Calculated properties

Q: What does r2SCAN+rVV10 give for C6H12ClNO2 (space group #4)?
A: The N 2p orbital occupancy per atom is 3.7, the N 2p-band center vs. VBM (occupied states) is -6.80 eV, the Cl 3p orbital occupancy per atom is 5.7 and the Cl 3p-band center vs. VBM (occupied states) is -0.41 eV.